DFT-r2SCAN predicts that rhombohedral MgTiN$_{2}$ (No. 155) has an average volume per atom of 9.8 Å³ per atom.

DFT-r2SCAN gives rhombohedral Ta$_{12}$Al (No. 166) a net spin moment of 0.00 μ_B/atom.